Simulation summary

WC gives TaNb₂MoW₂ (space group C2/m) a D(E) averaged from about 0.4 eV below to about 0.4 eV above EF of 0.723 states/eV per atom. HISS predicts that substitutional zirconium on the calcium site in BaCaAu₂ (space group P4/mmm) (1/8 substitution) has a D(E) averaged from about 0.4 eV below to about 0.4 eV above EF of 0.590 states/eV per atom. GAM gives V₁₂CuGe₃ (space group Pmmm) a D(E) averaged from about 0.4 eV below to about 0.4 eV above EF of 1.307 states/eV per atom. r2SCAN-L predicts that Ca2Zn3GaGe4 (space group C222) has a D(E) averaged from about 0.4 eV below to about 0.4 eV above EF of 0.214 states/eV per atom. r2SCAN gives Y₃Ru₄Bi (space group C2/m) a D(E) averaged from about 0.4 eV below to about 0.4 eV above EF of 0.591 states/eV per atom. r2SCAN gives U₂Co₂In (space group P4/mbm) a D(E) averaged from about 0.4 eV below to about 0.4 eV above EF of 1.913 states/eV per atom. WC predicts that a neutral yttrium interstitial in Y₅ZrSb₆ (space group C2/m) (36-atom simulation cell) has a D(E) averaged from about 0.4 eV below to about 0.4 eV above EF of 0.434 states/eV per atom. r2SCAN+SOC gives HfZr₁₉Ga₁₂O₄ (space group Amm2) a D(E) averaged from about 0.4 eV below to about 0.4 eV above EF of 0.546 states/eV per atom. PBEsol gives Fe6CoPt (space group I4/mmm) a D(E) averaged from about 0.4 eV below to about 0.4 eV above EF of 0.765 states/eV per atom, a spin polarization P close to the Fermi level of -36.17 % and a largest local spin magnetic moment μ_spin of 2.752 Bohr magnetons. HSE06 gives substitutional strontium on the lanthanum site (14-fold site) in La₂Pd₃NiGa₂ (space group P3m1) (1/8 substitution) a D(E) averaged from about 0.4 eV below to about 0.4 eV above EF of 0.451 states/eV per atom. LDA gives substitutional niobium on the vanadium site (site 1 of 2) in V₅RuGa₂ (space group P4̄m2) (1/20 substitution) a D(E) averaged from about 0.4 eV below to about 0.4 eV above EF of 1.063 states/eV per atom. HSE06 gives a neutral Y-on-Pt antisite (next to 3 Ga, 1 Pd, 3 Pt and 4 Y) in Y2Pt3PdGa2 (space group P3m1) (32-atom cell) a D(E) averaged from about 0.4 eV below to about 0.4 eV above EF of 0.409 states/eV per atom. r2SCAN+D3(BJ)-ATM predicts that BaBi4O6Br2 (space group I4/mmm) (remark: doubtful) has a D(E) averaged from about 0.4 eV below to about 0.4 eV above EF of 0.137 states/eV per atom. SOGGA gives a neutral vacant tellurium site (site 2 of 2) in Pt₃SeTe₅ (space group P31m) (27-atom simulation cell) (remark: doubtful: it relaxed to a cell whose proportions differ from the given one's by over 8%) a D(E) averaged from about 0.4 eV below to about 0.4 eV above EF of 0.419 states/eV per atom. r2SCAN predicts that substitutional sulfur on the carbon site in Ge₂SiC (space group R3m) (dopant: S, 25%) has a D(E) averaged from about 0.4 eV below to about 0.4 eV above EF of 0.172 states/eV per atom. r2SCAN predicts that a neutral vacant zirconium site (site 3 of 3) in Zr₂S₃ (space group C2/m) (30-atom simulation cell) has a D(E) averaged from about 0.4 eV below to about 0.4 eV above EF of 0.335 states/eV per atom.